{"formula": "Ag2CdSiSeS3", "sg": "Cm", "case": "(110) surface plane, outermost layer half a layer of Cd, subsurface S, from the bulk band edges", "xc": "HSE06 hybrid DFT", "electron affinity [eV]": 4.2}